DFT results

## amorphous In-Zn-O with In:Zn = 1:1, Zn atom (bonded to 4 O; 2.40 Å from the defect) at interstitial H (charge +1; as a hydroxyl; nearest metals In at 2.4 Å, Zn at 2.4 Å, In at 2.7 Å, Zn at 2.7 Å and In at 2.7 Å)
r2SCAN results
remark: such values missed their lab check; a learned potential made the glass
quadrupole coupling C_Q of ⁶⁷Zn: 18.1 MHz
field-gradient asymmetry η: 0.83

## HfZrO4 [Pc], Y on Zr's site next to a vacancy of O, polar orthorhombic phase, Hf and Zr in alternate (001) planes, charge 0, spin 1/2, on the O site with 1 Hf and 2 Zr at a mean 2.11 Å, about C1 symmetry, nucleus: Y with 7 O at 2.20 to 3.00 Å, part of the defect, 3.82 Å from the atom with the most spin
HSE06 results
remark: the isotropic part lacks core polarization
principal ⁸⁹Y hyperfine value (smallest in size): -64.8 MHz
principal ⁸⁹Y hyperfine value (middle in size): -65.3 MHz
principal ⁸⁹Y hyperfine value (largest in size): -83.3 MHz

## Ni at the (10-13)[1-210] symmetric tilt grain boundary in hcp Ru, one solute atom per 0.67 nm²
r2SCAN results
remark: only its sign was checked against measurements; the host has moments that may be an artifact
Rice-Wang change in the work of separation per solute atom (negative if embrittling) (solute at its most stable site on either fracture surface): -0.34 eV
change in the work of separation per area (solute at its most stable site on either fracture surface): -0.08 J/m²

## gas-phase abstraction Ru(cod)(CO)3 + CH3 → Ru(cyclo[CH2CH2CHCHCH2CHCHCH])(CO)3 + CH4, cod: 1,5-cyclooctadiene
PBE0-D3(BJ)//ωB97X-D3(BJ) results
remark: the same calculation in ωB97M-V missed its lab check on transition metals' reaction enthalpies
reaction enthalpy at 298 K: -83.4 kJ/mol

## a single Co adatom on Mo(110) with Au in a quarter of its top layer
r2SCAN+rVV10 results
remark: not checked against measurements; functionals disagree on its spin; the added element's arrangement is assumed
hopping diffusion barrier in the easiest direction: 0.791 eV
barrier for exchange with a surface atom: 0.555 eV

## amorphous Ga-Zn-O with Ga:Zn = 2:1, O atom (bonded to 2 Ga and 1 Zn; 2.48 Å from the defect) at an O vacancy holding one H (charge -1; as H on metal; the missing O was bonded to 2 Ga and 2 Zn; nearest metals Ga at 1.8 Å, Zn at 2.1 Å, Zn at 2.1 Å, Ga at 2.4 Å and Ga at 3.3 Å)
HSE06 on r2SCAN geometries results
remark: such values missed their lab check; a learned potential made the glass; metals trap two of the electrons; includes a lasting rearrangement of the glass
quadrupole coupling C_Q of ¹⁷O: 5.60 MHz

## a-Ta2O5 (4.7 OH/nm²), Zr atom (in C6H18N3Zr; bonded to 3 N, and to 2 O of the surface) of the adsorbed product of the step O-H* + Zr(NMe2)4 → O-Zr(NMe2)3* + HNMe2, θ = 0.79 nm⁻²
HSE06 ΔSCF on r2SCAN+rVV10 geometries results
remark: its lab check passed, but had no case like this; one small patch, and a learned potential made the glass; the surface is metastable, as it has a lower form; its calibration, in a metal, may not carry over; the product may have lower forms; less sure for a transition metal in a compound
core-level Zr 3d5/2 binding energy (from the vacuum level of the adsorbate-free surface, calibrated to one measured line): 185.35 eV

## a-Al2O3 on a-InGa3Zn2O8, O atom (bonded to 2 Al at 1.76 to 1.86 Å and 1 Ga at 1.83 Å; 3.3 Å from the defect's centre; 0.1 Å into the amorphous Al2O3 from the interface) at an O vacancy with added NH (charge 0; 0.6 Å into the amorphous Al2O3 from the interface) in a stack
r2SCAN ΔSCF on HSE06 geometries results
remark: atoms' shifts narrowly missed their lab check; one small model of the interface; includes a wider rearrangement of the stack
core-level O 1s binding-energy shift (relative to the same atom without the defect): 0.47 eV

## surface reaction of adsorbed SiH4 with adsorbed Cl, giving adsorbed SiH3 and HCl, on Si-terminated tetragonal WSi2(112) carrying 8.0 pre-adsorbed Cl per nm², A = 1.24 nm²
rev-vdW-DF2 results
remark: this method missed its lab check on clean surfaces' barriers; the surface itself rearranges; the layer rearranges into a lower form than its reference; the layer has a lower arrangement that the search missed; the barrier may be too high, as the path starts above the reactants' lowest state; the layer rearranges into a higher form than its reference, and a lower one may exist; may include a further rebuilding of the surface
activation barrier from the separately adsorbed reactants: 1.97 eV

## pristine monoclinic HfO2(001), surface Hf atom (bonded to 6 O; 0.8 Å below the adsorbate-free surface's top heavy atom) beside intact adsorbed C2H4, θ = 0.95 nm⁻²
HSE06 ΔSCF on r2SCAN+rVV10 geometries results
remark: its lab check passed, but had no case like this; the surface is metastable, as it has a lower form; a bond of the surface opens; less sure for a transition metal in a compound
core-level Hf 4f7/2 binding-energy shift (relative to the substrate's own line): 0.07 eV

## the gas-phase ligand exchange TiH2Br2 + AlH3 → TiH3Br + AlH2Br
PW6B95-D3(BJ)//ωB97X-D3(BJ) results
remark: not checked against measurements
reaction enthalpy at 298 K: 47.9 kJ/mol

## MgO(111) with a bridging OH density of 13.1 nm⁻², band of the antisymmetric deformation of CH3 bonded to N (12 modes per cell) at the reacting site after the step O-H* + Hf(NMe2)4 → O-Hf(NMe2)3* + HNMe2, simulation cell of 0.9 nm²
r2SCAN+rVV10 results
remark: not checked against measurements; the product may have lower forms
infrared intensity (per cell, field normal to the surface): 12 km/mol